First-principles data

* Ba3RhO5 [P4/mmm]: DFT (r2SCAN) occupied O p-band center -2.50 eV
* Li2Ca2Ta3O10 [I4/mmm]: DFT (r2SCAN) occupied O p-band center -6.53 eV
* Sr2TaNbO6 [P4/mcc]: DFT (r2SCAN) occupied O p-band center -6.47 eV
* Mg3Nb6O11 [P-3m1]: DFT (r2SCAN) occupied O p-band center -5.34 eV
* RbSrNb2O6 [P4/mmm]: DFT (r2SCAN) occupied O p-band center -5.21 eV